| Compound | Symmetry | Functional | Cell length a [angstrom] | b-axis length [angstrom] | Cell length c [angstrom] | Crystallographic density Dx [g/cm³] | Nearest-neighbor distance averaged over all atoms [angstrom] | Conventional unit-cell parameter β [°] |
|---|---|---|---|---|---|---|---|---|
| Cs2AuCdO | P21/m | r²SCAN | 7.472 | 4.891 | 8.955 | 6.239 | 2.553 | 106.0 |